DFT results

## cleavage of free Ru(CO)3(PH3)⁺ into Ru(CO)2(PH3) and CO with the charge remaining on Ru(CO)2(PH3)
ωB97M-V//ωB97X-D3(BJ) results
remark: not checked against measurements; far from the other functionals
energy change on dissociation at 0 K: 1.60 eV